With DFT-LDA, we obtain for ordered Cd0.5Zn0.5S0.25Se0.75 [Amm2, #38] a calculated band gap of 0.56 eV.